{"formula": "ordered In0.75Ga0.25Sb", "sg": "#215", "xc": "GGA-PBEsol", "V/N [Å3/atom]": 33}
{"formula": "bismuth sulfide (Bi2S3)", "case": "2D sheet", "xc": "GGA-PBE", "ionisation energy [eV]": 6.7}
{"formula": "Hf1 O8 Si2 Sn1", "sg": "#44", "xc": "GGA-PBEsol", "E_f [eV atom⁻¹]": -2.6}
{"formula": "WVO4", "sg": "Cmmm", "xc": "revPBE", "E_f [eV atom⁻¹]": -2.1}